Calculated properties

Na₂LiCoH₆ (Fm-3m) / DFT-PBEsol / lowest Γ-point phonon frequency excluding acoustic modes (imaginary reported as negative) 180.1 cm-1 / average ε_∞ 4.264 / orientationally averaged refractive index in the long-wavelength limit 2.065 / Δn (n_e − n_o) 0.000
MgTi₂C (P6₃/mmc) / PET-OMAD-S (machine-learned potential) / lowest Γ-point phonon frequency excluding acoustic modes (imaginary reported as negative) 50.77 cm-1
CsKNa2Te2 (P-3m1) / DFT-PBEsol / lowest Γ-point phonon frequency excluding acoustic modes (imaginary reported as negative) 44.09 cm-1 / average ε_∞ 4.450 / orientationally averaged refractive index in the long-wavelength limit 2.110
Lu2Au2Sn (P42/mnm) / DFT-PBEsol / lowest Γ-point phonon frequency excluding acoustic modes (imaginary reported as negative) 44.38 cm-1
Ir₂AuZn₃ (P4/mmm) / PET-MAD-S 1.6 (machine-learned potential) / lowest Γ-point phonon frequency excluding acoustic modes (imaginary reported as negative) 75.77 cm-1
AgBS₂ (C2/c) / DFT-PBEsol / lowest Γ-point phonon frequency excluding acoustic modes (imaginary reported as negative) 48.22 cm-1
PtNiAl₃ (P3m1) / DFT-PBEsol / lowest Γ-point phonon frequency excluding acoustic modes (imaginary reported as negative) 149.2 cm-1
YCu₄As₂ (P4₂/mnm) / DFT-PBEsol / lowest Γ-point phonon frequency excluding acoustic modes (imaginary reported as negative) 79.78 cm-1
Ca₅ZnIn₄ (P4/mmm) / PET-OMat-S (machine-learned potential) (remark: doubtful: it relaxed to a cell whose proportions differ from the given one's by over 8%) / lowest Γ-point phonon frequency excluding acoustic modes (imaginary reported as negative) 43.32 cm-1
MgPd₈ (I4/mmm) / DFT-PBEsol / lowest Γ-point phonon frequency excluding acoustic modes (imaginary reported as negative) 126.8 cm-1
Tl₂MnCl₂Br₄ (I4/mmm) / SevenNet-0 (machine-learned potential) / lowest Γ-point phonon frequency excluding acoustic modes (imaginary reported as negative) -31.57 cm-1
Zr₆N₅O (C2/m) / MACE-MPA-0 (machine-learned potential) / lowest Γ-point phonon frequency excluding acoustic modes (imaginary reported as negative) 111.0 cm-1
Mg₄GaSn₅ (P4/mmm) / DFT-PBEsol / lowest Γ-point phonon frequency excluding acoustic modes (imaginary reported as negative) 25.80 cm-1
ordered Sc₀.₂In₀.₈N (Cm) / DFT-PBEsol / lowest Γ-point phonon frequency excluding acoustic modes (imaginary reported as negative) 92.20 cm-1
TaRuCo (P6₃/mmc) / MACE-MPA-0 (machine-learned potential) / lowest Γ-point phonon frequency excluding acoustic modes (imaginary reported as negative) 86.15 cm-1
SrIr2In2 (I4/mmm) / DFT-PBEsol / lowest Γ-point phonon frequency excluding acoustic modes (imaginary reported as negative) 75.47 cm-1
ordered Sc₀.₄In₀.₄Ga₀.₂N (Immm) / SevenNet-l3i5 (machine-learned potential) / lowest Γ-point phonon frequency excluding acoustic modes (imaginary reported as negative) -33.28 cm-1
YAgAl (P-62m) / PET-MAD-S 1.6 (machine-learned potential) / lowest Γ-point phonon frequency excluding acoustic modes (imaginary reported as negative) 90.00 cm-1
Y₂RhAl₄Ge₂ (I4/mmm) / SevenNet-0 (machine-learned potential) / lowest Γ-point phonon frequency excluding acoustic modes (imaginary reported as negative) 60.88 cm-1
ScMoC₂ (P6₃/mmc) / PET-MAD-S 1.6 (machine-learned potential) / lowest Γ-point phonon frequency excluding acoustic modes (imaginary reported as negative) 128.6 cm-1
VPd₂Zn (P4/mmm) / DFT-PBEsol / lowest Γ-point phonon frequency excluding acoustic modes (imaginary reported as negative) 109.9 cm-1
ScPdP (Pnma) / DFT-PBEsol / lowest Γ-point phonon frequency excluding acoustic modes (imaginary reported as negative) 89.15 cm-1
Ti₂Ta₂C₃ (C2/m) / PET-OMAD-S (machine-learned potential) / lowest Γ-point phonon frequency excluding acoustic modes (imaginary reported as negative) 150.4 cm-1
In₂SnTeO₈ (Cmmm) / DFT-PBEsol / lowest Γ-point phonon frequency excluding acoustic modes (imaginary reported as negative) 78.71 cm-1
CsRbPtC2 (P3m1) / DFT-PBEsol / lowest Γ-point phonon frequency excluding acoustic modes (imaginary reported as negative) 31.30 cm-1
Nb₂Co₃Ag (Ama2) / PET-OMat-S (machine-learned potential) / lowest Γ-point phonon frequency excluding acoustic modes (imaginary reported as negative) 73.51 cm-1
AgCu₉ (P4/m) / SevenNet-l3i5 (machine-learned potential) / lowest Γ-point phonon frequency excluding acoustic modes (imaginary reported as negative) 100.6 cm-1
Co5Ga4Ge (P4/mmm) / MACE-MPA-0 (machine-learned potential) / lowest Γ-point phonon frequency excluding acoustic modes (imaginary reported as negative) 68.58 cm-1
CsSrSbBr₆ (P312) / DFT-PBEsol / lowest Γ-point phonon frequency excluding acoustic modes (imaginary reported as negative) 11.43 cm-1 / average ε_∞ 3.204 / orientationally averaged refractive index in the long-wavelength limit 1.790 / Δn (n_e − n_o) -0.118
KBa2BiO5 (Immm) / DFT-PBEsol / lowest Γ-point phonon frequency excluding acoustic modes (imaginary reported as negative) -30.90 cm-1
TiNb₄Mo₅ (P4/mmm) / PET-OMAD-S (machine-learned potential) / lowest Γ-point phonon frequency excluding acoustic modes (imaginary reported as negative) 40.55 cm-1
ScBi₂SbTe₆ (Pm) / rVV10 / lowest Γ-point phonon frequency excluding acoustic modes (imaginary reported as negative) 38.22 cm-1